DD-RSH-CAM with spin-orbit coupling gives CuSe2Br (P2_1/c) a theoretical band gap E_g of 2.2 eV.

r2SCAN gives LiCu3Si (R3m) an enthalpy of formation of -0.1 eV atom⁻¹.

HSEsol gives Rb2NaGaAs2 (Ibam) an enthalpy of formation of -0.6 eV atom⁻¹.

r2SCAN+rVV10 predicts that TaMoN (P4/nmm) has a D_calc of 13.14 g/cm3, an energy relative to the most stable decomposition products of 12 meV/atom, an E_coh of 7.32 eV atom⁻¹ and a N(E_F) of 0.23 per eV per atom.

DD-RSH-CAM with spin-orbit coupling gives HfGeO4 (I41/a) a theoretical band gap E_g of 7.6 eV.

HSE06 gives Ba2LaBiO6 (I4/m) a theoretical band gap E_g of 3.7 eV. Measurements on Ba2LaBiO6 (phase not stated) find an optical gap of 1.77 eV (powder, square-root (indirect-type) extrapolation, diffuse reflectance).

PBE predicts that Rb2PtP2 (Cmcm) has an average volume per atom of 30 Å³/atom.

r2SCAN gives Be10B3C2 (I4/mmm) a G of 154.9 GPa and a Young modulus of 355 GPa.

r2SCAN+rVV10 predicts that Rb2MnCl6 (Fm-3m) has a D_calc of 3.15 g/cm3, an energy relative to the most stable decomposition products of -85 meV/atom and an E_coh of 3.27 eV atom⁻¹.

HSE06 predicts that Ra2PbPoO6 (C2/m) has an enthalpy of formation of -1.7 eV atom⁻¹.

r2SCAN+rVV10 gives perovskite InCrO3 a theoretical band gap E_g of 1.6 eV.

r2SCAN+rVV10 predicts that Tl2ZnSnSe4 (P4_2/mcm) has a D_calc of 6.95 g/cm3, an energy relative to the most stable decomposition products of 36 meV/atom and an E_coh of 3.12 eV atom⁻¹.

r2SCAN+rVV10 predicts that As2Te3 (arsenic(III) telluride) (P2_1/c) has an enthalpy of formation of 0.0 eV atom⁻¹. When As2Te3 (C2/m) is measured, the formation enthalpy is -9 kcal/mol (298 K).

r2SCAN gives La2Ni3Ir (R-3m) a D_calc of 10.57 g/cm3, an energy relative to the most stable decomposition products of 18 meV/atom, an E_coh of 5.25 eV atom⁻¹ and a N(E_F) of 0.71 per eV per atom.

PBE predicts that Cs2TlMnF6 (Fm-3m) has an enthalpy of formation of -2.5 eV atom⁻¹.

PBE gives NaMoReO6 (F-43m) a D_calc of 5.90 g/cm3, an energy relative to the most stable decomposition products of 26 meV/atom, an E_coh of 5.64 eV atom⁻¹ and a N(E_F) of 0.22 per eV per atom.

r2SCAN gives LaYF6 (Pmn2_1) an enthalpy of formation of -4.5 eV atom⁻¹.

r2SCAN gives OsBr4 (osmium tetrabromide) (Cmmm) a highest magnetic moment on any atom of 1.12 μB, a magnetic polarization J of 0.00 T and a ferromagnetic stabilization energy relative to the lowest competing magnetic order of -9 meV per magnetic atom.

DD-r2SCANH with spin-orbit coupling gives Ba2Lu2O5 (Pbam) a bandgap difference (lowest direct − fundamental, DD-r2SCANH) of 0.18 eV.

r2SCAN predicts that PtSbS (P2_13) has a net spin moment of 0.0 Bohr magnetons per atom.

PBE predicts that PbCl4 (R-3m) has an enthalpy of formation of -0.7 eV atom⁻¹.

r2SCAN+rVV10 gives NaHfON (P2/m) an enthalpy of formation of -2.2 eV atom⁻¹.

r2SCAN gives HfCo2P2 (Pnma) a D_calc of 9.38 g/cm3, an E_coh of 5.32 eV atom⁻¹ and a N(E_F) of 0.43 per eV per atom.

vdW-DF-cx predicts that LiCu2TaSe4 (P-42m) has an average volume per atom of 24 Å³/atom.